[DFT (PBEsol)] Hf2Ti2CN3 in R-3m, neutral Ti-on-Hf antisite, 32-atom cell, from the pure elements: defect formation energy = 0.14 eV
[DFT (PBEsol)] LiCuBi2O6 in R32: density of states within about 0.4 eV of the Fermi level = 0.338 states/eV per atom
[PET-MAD-S 1.6 (machine-learned potential)] monoclinic PdTa2S6 in C2/m, V_S[0] center (site 1 of 3), 27-atom cell, chemical potentials of the pure elements (remark: doubtful: it includes the strain energy of another functional's geometry): defect formation energy = 1.58 eV
[DFT (PBEsol)] Ti2VC2N in I4mm, (110) surface, 8.4 Å film: density of states within about 0.2 eV of the Fermi level = 0.351 states/eV per atom
[PET-OMat-S+D3(BJ) (machine-learned potential)] monoclinic PtSnS2Se2 in C2/m, two-dimensional (2D) nanosheet, 1-layer slab: energy of formation = -0.33 eV per atom
[DFT (PBE)] antifluorite sodium monoxide, (111) surface, 16.0 Å thick: surface energy = 0.38 J/m²
[DFT (PBE)] ilmenite-type ZnGeO3 in R-3, Cr substituting for Ge, 12.5% Cr: net spin moment of the cell = 2 μB, largest spin moment on one atom = 2.005 μB
[PBE+D3(BJ)] trigonal HfSTe in P3m1, two-dimensional (2D) nanosheet, 4 monolayers: mean distance to the nearest neighbour = 2.648 Å, height between the outermost atoms = 22.00 Å, mean spacing of the layers = 6.256 Å
[DFT (PBE)] rhombohedral Sr3BaSi8 in R32: energy of formation = -0.37 eV per atom
[SevenNet-0+D3(BJ) (machine-learned potential)] α-gallium germanium telluride: volume = 28.1 Å³ per atom
[DFT (LDA)] rock-salt magnesium monoxide, (001) surface, 6.3 Å thick: surface energy = 1.28 J/m² [observed: surface energy = 1.2 J/m² ((001) face, extrapolated to 0 K, cleavage or contact angle)]
[DFT (LDA)] Sb3GaSe4Te2 in Cm: density of states within about 0.2 eV of the Fermi level = 0.099 states/eV per atom, shear modulus (Hill average) = 17.33 GPa, Young's modulus (Hill average) = 45.52 GPa, Poisson's ratio (Hill average) = 0.313
[r2SCAN+D3(BJ)] hexagonal indium(II) telluride in P63/mmc: lattice constant a = 4.314 Å, lattice constant c = 17.92 Å, density = 5.574 g/cm³, mean distance to the nearest neighbour = 2.813 Å, mean spacing of the layers = 8.961 Å [observed: InTe (tetragonal, I4/mcm): density = 6.29 g/cm³]
[DFT (PBEsol)] rhombohedral InSc3N4 in R-3m: lattice constant a = 3.207 Å, lattice constant c = 31.10 Å, density = 5.499 g/cm³, mean distance to the nearest neighbour = 2.246 Å, mean distance from In to its 6 nearest neighbours = 2.305 Å
[DFT (PBEsol)] alpha-quartz germanium(IV) oxide, N_O center, 16.7% N-doped: net spin moment of the cell = 1 μB
[DFT (PBE)] orthorhombic TiHfSi2 in Pmc21: energy of formation = -0.77 eV per atom